Within r2SCAN ΔSCF, a Zn atom (neighbours O at 1.92, 1.96, 2.05 and 2.16 Å; nearest metal In at 3.02 Å) in amorphous oxide with a metal composition of In:Ga:Zn = 2:1:1 (pristine structure from quench run 2) (remark: not checked against measurements; a learned potential made the glass) is found to have a core-level Zn 2p binding-energy shift (relative to its element's mean in the defect-free film) of 0.10 eV. Within DFT (PBEsol), metallic rhodium (Rh) [Fm-3m] (compressed along the [111] axis, cell otherwise free to relax) (remark: past the first instability in r2SCAN) is found to have a true compressive stress (at 12% compressive strain) of 73.5 GPa, a true compressive stress (at 14% compressive strain) of 81.2 GPa, a true compressive stress (at 15.1% compressive strain) of 81.9 GPa, a true compressive stress (at 16% compressive strain) of 81.8 GPa, a true compressive stress (at 16.5% compressive strain) of 79.5 GPa and a true compressive stress (at 17% compressive strain) of 77.2 GPa. Within DD-RSH-CAM, Pd at the Al position in zinc-blende aluminium arsenide (remark: less sure for a partly filled d or f shell) is found to have a transition level above valence band (+1/0) of 0.57 eV, a transition level below conduction band (+1/0) of 1.67 eV, a transition level above valence band (0/-1) of 0.83 eV, a transition level below conduction band (0/-1) of 1.40 eV, a transition level above valence band (-1/-2) of 1.79 eV and a transition level below conduction band (-1/-2) of 0.44 eV. Within LAK on r2SCAN geometries, an O atom (bonded to 4 In; 3.90 Å from the defect) at interstitial H (charge +1; as a hydroxyl; nearest metals In at 2.5 Å, In at 2.6 Å, In at 2.8 Å, In at 2.9 Å and In at 2.9 Å) in amorphous oxide with a metal composition of In:Ga:Zn = 10:1:1 (remark: such values missed their lab check; a learned potential made the glass; the structure isn't a minimum in HSE06; includes a lasting rearrangement of the glass) is found to have a quadrupole coupling C_Q of ¹⁷O of 1.53 MHz. Within HSE06-D3(BJ)//r2SCAN+rVV10, the reaction O-H* + HfCl4 → O-HfCl3* + HCl on hydroxylated w-ZnO(0001) with 5.6 bridging OH nm⁻² (1.08 nm² surface unit cell) (remark: r2SCAN+rVV10 missed its lab check on barriers; other bonds change too; the polar slab has an unscreened field) is found to have a transition-state energy (relative to the separated reactants) of -3.13 eV and a largest barrier from a minimum on the path itself of 1.53 eV. Within LAK on r2SCAN geometries, an O atom (neighbours Ga at 1.91 Å (which has 4 O), Ga at 1.94 Å (4 O), In at 2.20 Å (5 O), Zn at 2.24 Å (4 O); 3.59 Å from the defect) at an O vacancy (charge 0; the missing O was bonded to 1 In, 1 Ga and 2 Zn; nearest metals Ga at 1.7 Å, Zn at 1.8 Å, Zn at 2.3 Å, In at 2.4 Å and Zn at 3.2 Å) in amorphous-phase InGaZnO4 (remark: such values missed their lab check; a learned potential made the glass) is found to have a quadrupole coupling C_Q of ¹⁷O of 3.05 MHz and a field-gradient asymmetry η of 0.81. Within PBEsol ΔSCF on HSE06 geometries, an O atom (bonded to 1 H at 1.00 Å, 1 Ga at 1.87 Å and 1 Zn at 1.97 Å; bonded to the added H; 2.5 Å into the amorphous In3GaZn2O8 from the interface) at an O vacancy with added 2 H (charge +4; 0.3 Å into the amorphous In3GaZn2O8 from the interface) in a stack of a-Al2O3/a-In3GaZn2O8 stack (remark: atoms' shifts narrowly missed their lab check; one small model of the interface; includes a wider rearrangement of the stack; the passivant doesn't stay bonded at the defect; a lower structure may be missing) is found to have a core-level O 1s binding-energy shift (relative to the same atom without the defect) of 1.82 eV, an initial-state part of the O 1s shift (relative to the same atom without the defect) of 0.98 eV and a final-state (screening) part of the O 1s shift (relative to the same atom without the defect) of 0.84 eV. the gas-phase reaction e + NbOF3 → NbF3 + O⁺ + 2e was studied in ωB97M-V//ωB97X-D3(BJ) (remark: not checked against measurements; a ground state's spin is unsure), where its thermochemical threshold energy at 0 K equals 21.38 eV. Os at the Si position in β-trisilicon tetranitride (total magnetic moment 0 μB for q = -2 and 1 μB for q = -3) was studied in r2SCAN + one-dimensional multiphonon theory with HSE06 coupling (remark: one charge is never the lowest (negative U); the spin is unsure; the repulsion is overstated; depends on where the coupling is taken; such values missed their lab check badly, and real capture can be far faster), where its direct multiphonon capture cross-section at 300 K (electron capture at charge -2) equals 1.3e-21 cm². An O atom (bonded to 2 Ga and 1 Zn; 3.71 Å from the defect) at interstitial H (charge -1; as a hydroxyl; nearest metals Ga at 2.4 Å, Ga at 2.4 Å, Ga at 2.5 Å, Ga at 2.5 Å and Ga at 2.6 Å) in a-GaZnO (Ga:Zn = 2:1) was studied in DFT (r2SCAN) (remark: not checked against measurements; a learned potential made the glass; metals trap two of the electrons, and in HSE06 such forms are almost never as stable as charge +1; without the cell's charged background, about 0.2 eV higher per unit of positive charge; with the core hole its sign may differ), where its initial-state O 1s binding-energy shift (relative to its element's mean in the defect-free film) equals 0.22 eV and its initial-state O 1s binding-energy shift (relative to the same atom without the defect) equals -0.03 eV. Within LDA on r2SCAN+rVV10 geometries, a freestanding ZrO2 membrane with (011) faces and 16 cation layers, derived from the polar oIII polymorph (Pca2_1) (uncapped clean surfaces, c-axis polar, sides named for the polarization inherited from the bulk on cutting) (remark: not checked against measurements; the film left that phase as it relaxed, and what it became depends on the search) is found to have an excess energy per surface area (mean of both faces, relative to the crystal) of 1.635 J/m², an energy relative to the bulk monoclinic (P21/c) phase of 281.4 meV per cation and a vacuum level at the polarization's positive face minus that at its negative face of 0.00 eV. gaseous Ge(OEt)3⁻ (singlet, anion of: triethoxogermanium) was studied in ωB97X-D3(BJ), where its Hirshfeld charge on the Ge atom equals 0.14 e, its least positive Hirshfeld charge on one ethoxo ligand equals -0.40 e and its most positive Hirshfeld charge on one ethoxo ligand equals -0.36 e. an isolated slab with 8 metal-atom layers built from bulk P21/c HfO2 in the (110) orientation (surface loading of 3 H2O for every 38 Å² of each face) was studied in PBEsol on r2SCAN+rVV10 geometries (remark: the same calculation in r2SCAN+rVV10 missed its lab check), where its surface energy (mean of both faces, relative to the crystal and free H2O at 0 K) equals -0.37 J/m2 and its energy change from the bare film (per H2O taken up, negative if favorable) equals -1.500 eV. Si at the N position in ordered Ga0.125Al0.875N [Cm] (ordered alloy, 2a site coordinated by 3 Al and 1 Ga at an average distance of 1.91 Å) was studied in DFT (r2SCAN) (remark: this charge state isn't settled; may be far off, from a poor partition), where its Bader charge of the Si atom (defect charge +5) equals 1.73 e, its Bader charge of the Si atom (defect charge +2) equals -0.93 e, its Bader charge of the Si atom (defect charge +1) equals -1.40 e and its Bader charge of the Si atom (defect charge -1) equals -2.09 e. the gas-phase reaction Pt(CH3)3Cp → Pt(CH3)Cp + C2H6 was studied in ωB97M-V//PBE0-D3(BJ) (remark: this method missed its lab check on main-group barriers), where its activation enthalpy at 298 K (one step) equals 188.7 kJ/mol. Within rev-vdW-DF2//r2SCAN+rVV10, the reaction Br* + H* → HBr (ligand's removal by adsorbed hydrogen; following HBr → Br* + H*) on pristine Ru(0001) surface (surface cell area 1.01 nm²) (remark: not checked against measurements) is found to have an activation barrier of 2.23 eV, a reverse barrier (from an intermediate) of 0.17 eV and an overall barrier (largest rise from any state to a later one, desorption included) of 2.69 eV.